Computed values

Formula; Symmetry; Case; Functional; Remark; Result
an isolated pair of neutral Ge and Hg atoms; -; lowest electronic state found, relative to the separate atoms; scalar-relativistic LDA; not checked against measurements; "interaction energy (0.8 Å apart) 541.5 eV; interaction energy (0.9 Å apart) 335.9 eV; interaction energy (1 Å apart) 210.9 eV; interaction energy (1.1 Å apart) 131.8 eV; interaction energy (1.2 Å apart) 82.59 eV; interaction energy (1.3 Å apart) 52.01 eV"
amorphous mixed oxide of indium, gallium and zinc in the atomic proportions 10:1:1; -; "In atom (bonded to 4 O; to 6 O without the defect; 2.49 Å from the defect) at interstitial H (charge -1; as a hydroxyl; nearest metals In at 2.4 Å, In at 2.5 Å, In at 2.6 Å, In at 2.7 Å and In at 2.9 Å)"; LAK on r2SCAN geometries; "such values missed their lab check, which had only other elements; a learned potential made the glass; the structure isn't a minimum in HSE06; it may ionize in a larger cell; metals trap two of the electrons, and in HSE06 such forms are almost never as stable as charge +1; includes a lasting rearrangement of the glass"; quadrupole coupling C_Q of ¹¹⁵In 110 MHz
IrAl; Pm-3m, No. 221; interstitial N atom, 1 bar N2 atmosphere, in the absence of compound formation; PBEsol on rescaled r2SCAN geometries; "not checked against measurements; the real crystal is probably full of vacancies, unlike this ideal one"; "log10 of the solubility in N atoms per host atom (100 °C) -43.6; log10 of the solubility in N atoms per host atom (400 °C) -25.8; log10 of the solubility in N atoms per host atom (800 °C) -17.5"
tetragonal (P42/nmc) Hf0.5Zr0.5O2 with Si on 3.12% of the cation sites; -; stress-free, one quasi-random Zr16Hf15SiO64 cell; r2SCAN; "not checked against measurements; the tetragonal cell has distorted in this method"; "shortest edge of the pseudocubic cell 5.071 Å; middle edge of the pseudocubic cell 5.085 Å; longest edge of the pseudocubic cell 5.232 Å"
the aqueous cleavage of the Si-N bond of Si(OH)3-NH2 (a cluster model of silicon nitride) by two HF; -; 3 further explicit waters, etchant at 1 mol/L, its parts already together, associative path; ωB97M-V/C-PCM//B3LYP-D4; "this method missed its lab check; ωB97M-V's Si-N barriers are far below those from measured etch rates"; "Gibbs energy barrier at 25 °C (largest rise from the reactants or any minimum reached first) 14.1 kJ/mol; log10 of the Eyring rate per bond in s⁻¹ (25 °C, 1 mol/L of preassociated etchant) 10.3"
low-cristobalite SiO2(101) (NH2 coverage: 4.9 nm⁻²); -; band of the symmetric N-H stretch of NH2 bonded to Hf and Si (one mode per cell) at the reacting site after the step N-H* + HfCl4 → N-HfCl3* + HCl, 1.6 nm² supercell; r2SCAN+rVV10; "such values missed their lab check in r2SCAN+rVV10; one of several forms of this termination; the product may have lower forms"; "harmonic wavenumber 3372 cm-1; anharmonic wavenumber (Morse estimate) 3209 cm-1; harmonic wavenumber with D in place of H 2445 cm-1"
the gas-phase dissociative electron attachment e⁻ + NiCl2(thf) → NiCl(thf) + Cl⁻; -; thf: tetrahydrofuran; r2SCAN-D4//ωB97X-D3(BJ); not checked against measurements; thermochemical threshold energy at 0 K 0.03 eV
gaseous GeCl3(NMe2); -; -; PBE0-D3(BJ); -; "dipole moment 2.66 D; HOMO energy -7.30 eV; theoretical HOMO-LUMO gap 5.75 eV; zero-point energy 228.1 kJ/mol; standard entropy at 298 K 425 J/(mol K); harmonic wavenumber of the strongest infrared band 3000 cm-1"
bare W(110) surface; -; "surface W atom (bonded to 10 W, and to 2 F of the adsorbate; 0.1 Å above the adsorbate-free surface's top heavy atom) beside reacted ClF3 (split into Cl (on W) and 3 × F (on W)), adsorbed at an areal density of 0.88/nm²"; r2SCAN+rVV10; other products may be lower; "shortest bond length W-W 2.63 Å; longest bond length W-W 3.27 Å; shortest bond length W-F (to the adsorbate) 2.11 Å; longest bond length W-F (to the adsorbate) 2.56 Å"
gas-phase ion-pair formation e⁻ + Zr(OiPr) → Zr⁺ + OiPr⁻ + e⁻; -; -; ωB97M-V//ωB97X-D3(BJ); "not checked against measurements; an atom's spin-orbit lowering may be too small"; thermochemical threshold energy at 0 K 9.67 eV
3-layer stack of InSe in AbbA CaaC AccA stacking; -; stacking sequence read from the bottom up, capital letters denote anions; rev-vdW-DF2 with spin-orbit coupling; not checked against measurements; "mean electrostatic potential at layer 2's atoms minus layer 1's (from the bottom) 26.2 mV; mean electrostatic potential at layer 3's atoms minus layer 2's (from the bottom) -20.2 mV"
gas-phase dissociative electron attachment e⁻ + TiCl(OEt) → Ti(OEt) + Cl⁻; -; -; B2GP-PLYP-D3(BJ)//ωB97X-D3(BJ); "not checked against measurements; a ground state's spin is unsure"; thermochemical threshold energy at 0 K 1.88 eV
CH3CH2CH2C(ads) on Al3Ti(110) with Al termination; -; -; optB88-vdW//rev-vdW-DF2; the same calculation in rev-vdW-DF2 missed its lab check; formation energy (against CH4(g) and H2(g)) 2.91 eV
second transition state in the aqueous cleavage of the Si-O bond of Si(OSiH3)2F-OSiH3 (a cluster model of SiO2) by HF with acetic acid; -; "3 further explicit waters, etchant at 1 mol/L, its parts already together, associative path; at this point: H transfer"; ωB97M-V/SMD//B3LYP-D4; -; "Si-O Wiberg bond order (bond to the leaving group) 0.44; intrinsic atomic orbital charge on the central Si 1.96 e; intrinsic atomic orbital charge on the leaving O -0.90 e"
reduced-density amorphous InGaZnO4 (ρ = 5.53 g cm⁻³); -; "O atom (bonded to 2 In, 1 Ga and 1 Zn; to 1 Ga and 2 Zn without the defect; 2.58 Å from the defect) at interstitial H (charge -1; as H on metal; nearest metals Ga at 1.7 Å, Zn at 1.8 Å, Zn at 2.1 Å, Zn at 3.3 Å and Ga at 3.7 Å)"; HSE06 on r2SCAN geometries; "such values missed their lab check; a learned potential made the glass; usually not the lowest form at this charge; includes a lasting rearrangement of the glass"; quadrupole coupling C_Q of ¹⁷O 4.30 MHz
pristine Ru(0001); -; "(2,4-dimethylpentadienyl)(ethylcyclopentadienyl)ruthenium adsorbed on a full inhibitor layer of pyridine (bound by pyridine → pyridine*; 2.5 per nm²), cell footprint 1.57 nm², gas pressure set to 10 Pa"; transition-state theory on optB88-vdW//r2SCAN+rVV10; "not checked against measurements; with estimated vibrations"; log10 of the equilibrium fractional coverage by the intact molecule, ignoring reactions (250 °C) -6.3
monoclinic zirconium oxide; -; N dopant on an O site, charge +2, spin 1/2, on the O site with 3 Zr at a mean 2.09 Å, about C1 symmetry, nucleus: O with 3 Zr at 2.07 to 2.18 Å, 2.63 Å from the atom with the most spin; r2SCAN on HSE06 geometries; -; net spin on the atom (in its Voronoi cell) 0.033 electrons
cubic boron arsenide; F-43m, No. 216; interstitial Ta atom, defect charge +1, carrier-phonon scattering not included; HSE06 (partly with r2SCAN force constants) + T-matrix and Boltzmann transport; "the same calculation in r2SCAN missed its lab check on dopants that give free carriers; from a small supercell, whose images affect the defect strongly"; "lattice thermal conductivity at 300 K (1e17 defects/cm³) 1530 W/(m K); lattice thermal conductivity at 300 K (1e18 defects/cm³) 1020 W/(m K); lattice thermal conductivity at 300 K (1e19 defects/cm³) 290 W/(m K); lattice thermal conductivity at 300 K (1e20 defects/cm³) 66.1 W/(m K)"
gaseous SiBr2I2⁻; -; doublet, anion of: dibromodiiodosilane; ωB97X-D3(BJ); -; "Si-Br distance (center to ligand) 2.274 Å; Si-I distance (center to ligand) 2.642 Å; Br-Si-Br angle 102 degrees; Br-Si-I angle 100 degrees; I-Si-I angle 146 degrees"
a-HfO2 with a surface OH coverage of 6.7 per nm²; -; "reaction [C4H9O3P]H* + Hf(OtBu)4 → [C4H9O3P]Hf(OtBu)3* + tBuOH (Hf(OtBu)4 = tetrakis(tert-butoxo)hafnium) at a full inhibitor layer of butylphosphonic acid (bound by BuPO3H2 + OH* → PC4H10O3* + H2O; 3.3 per nm²), less one molecule per cell,, 1.19 nm² surface unit cell"; HSE06-D3(BJ)//r2SCAN+rVV10; "not checked against measurements; one patch of a glass that a learned potential made; other bonds change too"; "reaction energy (from the separated reactants to the adsorbed products) -1.16 eV; reaction energy (from the separated reactants to the separated products) -0.41 eV"
wurtzite beryllia; P6_3mc, No. 186; interstitial Cl atom; r2SCAN; the guest may have taken a host atom's site; "distance from the Cl atom to its nearest neighbour, Be (charge +1) 1.96 Å; distance from the Cl atom to its nearest neighbour, Be (charge -1) 1.88 Å"
gaseous Si(OSiH3); -; name: (siloxo)silicon; binary-encounter-Bethe (BEB) theory on Hartree-Fock orbitals with an ωB97M-V threshold; not checked against measurements; "total electron-impact ionization cross section at 8 eV 0.423 Å²; total electron-impact ionization cross section at 10 eV 0.941 Å²; total electron-impact ionization cross section at 12 eV 1.41 Å²; total electron-impact ionization cross section at 15 eV 2.49 Å²; total electron-impact ionization cross section at 20 eV 4.49 Å²; total electron-impact ionization cross section at 30 eV 7.17 Å²"
zinc-blende GaAs; F-43m; interstitial Al, charge +1, no free-carrier scattering, 1e20 defects/cm³; r2SCAN + T-matrix and Boltzmann transport; "this method missed its lab check on dopants that give free carriers; the defect's scattering is probably a little low"; "lattice thermal conductivity at 200 K 31.0 W/(m K); lattice thermal conductivity at 400 K 17.9 W/(m K); lattice thermal conductivity at 600 K 12.7 W/(m K)"
gas-phase dissociative electron attachment e⁻ + Se(SiMe3)Cl → Se(SiMe3)⁻ + Cl; -; -; PBE0-D3(BJ)//ωB97X-D3(BJ); not checked against measurements; thermochemical threshold energy at 0 K 0.30 eV